DFT results

L12 Ag₃In, (111)-oriented surface, 9.8 Å thick layer | GGA-PBE | density of states within about 0.2 eV of the Fermi level 0.416 states/eV per atom
Re3Co (P63/mmc), (10-10) surface, 9.2 Å film | GGA-PBE | density of states within about 0.2 eV of the Fermi level 0.882 states/eV per atom
lanthanum rhodium silicide (LaRhSi₃) (I4mm), (100)-oriented surface, 6.4 Å thick layer | GGA-PBE | density of states within about 0.2 eV of the Fermi level 0.429 states/eV per atom
hafnium silicide (Hf₃Si₂) (P4/mbm), (100)-oriented surface, 10.5 Å thick layer | DFT-LDA | density of states within about 0.2 eV of the Fermi level 0.907 states/eV per atom